| formula | case | functional | EA [eV] |
|---|---|---|---|
| WMoSe4 | sheet | PBE | 3.7 |